GeSi2N4 in Pm
functional: vdW-DF-cx
theoretical band-gap energy: 3.4 eV

WMoTa2S8 in P3m1, at 1 GPa
functional: DFT (LDA)
theoretical band-gap energy: 0.0 eV

TiMo2NbO8 in C2/m
functional: HSE03
remark: not the ground state
theoretical band-gap energy: 0.0 eV

CdHgSe2 in No. 160
functional: mBJ
theoretical band-gap energy: 0.8 eV

InGaO3 in No. 155, +1.5% shear strain between [0001] and [1-100]
functional: DFT (LDA)
theoretical band-gap energy: 1.3 eV
lab value: unstrained InGaO3 (β-Ga2O3 type, C2/m): band gap = 3.3 eV (approximate)

CdHfP2 in R3m, at 1 GPa
functional: HSE06@PBE
theoretical band-gap energy: 1.3 eV

Cd2SSe in No. 156, P3m1 order with 50% unlike pairs
functional: DFT-HSE06
theoretical band-gap energy: 1.8 eV

Pb2HfTiO6 in No. 99
functional: DFT-HSE06
remark: doubtful: the k-points may have missed a band edge, or a crossing of bands
theoretical band-gap energy: 3.8 eV